Simulation summary

At the DFT (PBEsol) level, the (11-20) WTiC2 surface in No. 166 (6.1 Å thick film) shows a D(E) averaged from about 0.2 eV below to about 0.2 eV above E_F of 0.438 states/eV per atom.